At the BLYP level, monoclinic Hf₃CN₂ [P2₁/m] (under biaxial strain of +2% in the (001) plane) shows a density of states N(E) averaged over approximately E_F ± 0.4 eV of 0.261 states/eV per atom. According to r2SCAN+rVV10, B2 MgSc [Pm-3m] has a cell volume per atom of 23 Å3/atom. According to PBEsol, hexagonal RuMo [P-6m2] (under biaxial strain of -3.6% in the (0001) plane) has a density of states N(E) averaged over approximately E_F ± 0.2 eV of 0.757 states/eV per atom, a mean carrier speed at the Fermi energy of 6.065 10⁵ m/s, a ΔE vs. the undeformed cell of 83.20 meV per atom and a half-trace of the in-plane stress tensor (compression negative) of -27.64 GPa. At the LDA level, pyrite-type MgTe2 [Pa-3] (+1.5% biaxial strain in the (111) plane) (remark: without LO-TO splitting) shows a highest optical phonon frequency at Γ of 233 1/cm. At the PBE+D3(BJ) level, Al2NP [R3m] shows a lowest zone-centre optic mode frequency (negative when imaginary) of 149.9 1/cm. At the rev-vdW-DF2 level, trigonal WTaSSe₃ [P3m1] shows a formation energy per atom of -0.8 eV atom⁻¹. At the HSE06@PBE level, trigonal ordered MoS₀.₂₅Se₁.₇₅ [P3m1] (under biaxial strain of -1.5% in the (0001) plane) shows a calculated E_g^dir of 1.784 eV. According to PBEsol, monoclinic GeSi₂N₄ [Pm] (under biaxial strain of -1% in the (100) plane) has a longest Si bond length in the first coordination shell of 1.763 angstrom and an out-of-plane strain ε_⊥ for the (100) orientation of 0.797 %.